Simulation summary

reaction Ir(MeCp)* + O* → Ir(cyclo[C(CH2)CHCHCHCH])* + OH* on Ir(100) | harmonic transition-state theory on r²SCAN+rVV10//rev-vdW-DF2 (remark: the same calculation in rev-vdW-DF2 missed its lab check on barriers; an adsorbate's ring lies on the surface, and has nearly left its metal) | log10 of the reverse reaction rate per site in s⁻¹ at unit coverages and 300 °C: -0.8
reaction Rh(acac)3* → Rh(acac)2* + acac* on Rh(211) predosed with 1.1 acac per nm², 1.78 nm² cell, acac: acetylacetonate | harmonic transition-state theory on RPBE//rev-vdW-DF2 (remark: DFT didn't follow the whole path; may be too fast, as any rise to the separated fragments isn't counted; the reactant is unbound in this method, so this means little) | log₁₀ of the forward rate constant kf (s⁻¹) at 200 °C: -6.9 | log₁₀ of the forward rate constant kf (s⁻¹) at 300 °C: -3.3 | log₁₀ of the forward rate constant kf (s⁻¹) at 400 °C: -0.8
O interstitial (O_i) near the interface, o-Hf0.5Zr0.5O2(100) on a-Al2O3, 0.6 Å into the orthorhombic Hf0.5Zr0.5O2 from interface 1, bonded to 1 Al + 1 Hf + 1 O + 1 Zr at charge +2, bonded to 1 Al + 1 Hf + 1 Zr at charge -2 | HSE06 (remark: one site in one model; the defect moves or rebonds away from this site; this method missed its lab check) | Fermi energy, from the orthorhombic Hf0.5Zr0.5O2 VBM, at which charge states +2 and 0 are equally stable: 1.26 eV | depth of the (+2/0) trap level below the conduction band edge of orthorhombic Hf0.5Zr0.5O2: 4.31 eV | +2/0 trap level above the valence band edge of amorphous Al2O3: 0.94 eV | EC − Et (+2/0, a-Al2O3): 4.50 eV | Fermi energy, from the orthorhombic Hf0.5Zr0.5O2 VBM, at which charge states 0 and -2 are equally stable: 2.47 eV | depth of the (0/-2) trap level below the conduction band edge of orthorhombic Hf0.5Zr0.5O2: 3.10 eV
a-SiO2 surface at a coverage of 4.1 OH/nm², band of the O-H stretch of hydrogen-bonded OH bonded to Si (one mode per cell) at the reacting site before the step O-H* + O-Hf(OMe)3* → (O)2Hf(OMe)2* + MeOH (earlier: Hf(OMe)4 monomer binds at O-H and loses OMe as MeOH), 1.5 nm² per periodic cell | r²SCAN+rVV10 (remark: not checked against measurements; one small patch, and a learned potential made the glass) | per-cell infrared absorption intensity for light polarized normal to the surface: 3.5 km/mol
In-Ga-Zn oxide (amorphous, 2:1:2 metal atomic ratio), O atom (bonded to 1 Ga and 3 Zn; 2.43 Å from the defect) at an O vacancy holding one H (charge -1; as H on metal; the missing O was bonded to 2 In and 2 Zn; nearest metals In at 2.0 Å, Zn at 2.0 Å, In at 2.1 Å, Zn at 2.3 Å and Ga at 3.4 Å) | HSE06 on r²SCAN geometries (remark: such values missed their lab check; a learned potential made the glass; it may ionize in a larger cell; metals trap two of the electrons, and in HSE06 such forms are almost never as stable as charge +1; the sign means little, as η is near 1) | ¹⁷O QCC (C_Q): -2.37 MHz
Si-terminated bare CoSi2(111) surface (outermost trilayer Si-Co-Si), Cl atom (bonded to Mo, and to Si and Co of the surface) of intact adsorbed MoOCl4, coverage 0.91 × 10¹⁴ cm⁻² | r²SCAN+rVV10 (remark: partly dissociated, with a bond stretched by over 18%; at best metastable, as a reacted form is lower) | r(Cl-Mo): 2.84 Å | Cl–Si bond length to the surface: 2.32 Å | Cl–Co bond length to the surface: 2.36 Å | height z (z = 0 at the top heavy atom of the adsorbate-free surface): 1.7 Å
Ti interstitial in a-Si3N4, in charge state +3, EF = (E_VBM + E_CBM)/2, averaged over the most favourable site per cell | DD-PBE0 on r²SCAN geometries (remark: not checked against measurements; a learned potential made the glass; the guest binds to a flaw of the glass in some cells) | solution energy relative to a free Ti atom: -4.00 eV
ferroelectric orthorhombic hafnium(IV) oxide, H-Ta pair (H_i–Ta_Hf), charge -3, spin 1/2, about C1 symmetry, nucleus: Hf with 7 O at 2.04 to 2.27 Å, 3.47 Å from the atom with the most spin | PBEsol on HSE06 geometries (remark: the electron may be partly the host's own) | net spin within the atom's Voronoi cell: 0.003 electrons